DFT results

NaFeMoO₅ (space group C2/c, #15) was studied in r2SCAN meta-GGA, where its energy of formation equals -1.97 eV per atom.

Within r2SCAN meta-GGA, GaAlTe₂ (space group I4/mcm, #140) is found to have an energy of formation of -0.34 eV per atom.

Within r2SCAN meta-GGA, Mo₃B (space group Cmcm, #63) is found to have an energy of formation of -0.24 eV per atom.

Cu2MgZrSe4 (space group I-42m) was studied in DFT (PBE), where its energy of formation equals -0.77 eV per atom.

Within r2SCAN meta-GGA, HfCuSi (space group Pnma, #62) is found to have an energy of formation of -0.64 eV per atom.

Within r²SCAN+D4, Cl₂O (space group I4₁/amd, #141) is found to have an energy of formation of 0.16 eV per atom.

Li₁₁Co₂N₇ (space group P1, #1) was studied in r2SCAN meta-GGA, where its energy of formation equals -0.35 eV per atom.

BaSrRu₂O₆ (space group P4/mmm, #123) was studied in r2SCAN meta-GGA, where its energy of formation equals -2.02 eV per atom.